Calculated properties

Compound & Symmetry & Theory & Remark & ΔH_mix relative to SnSi2N4 (Pm) and GeSi2N4 (Pm) [meV per atom] \\
\hline
Ge1 N8 Si4 Sn1 & #6 & HSE03 & doubtful: it includes the strain energy of another functional's geometry & 12.18 \\